We ran PBEsol on CaCu5-type YCu₅ in P6/mmm and found that its E_f is -0.19 eV/atom. When tetragonal In₃P₂N in I4̄m2 is calculated with PET-OMAD-S (machine-learned potential), the E_f is -0.03 eV/atom.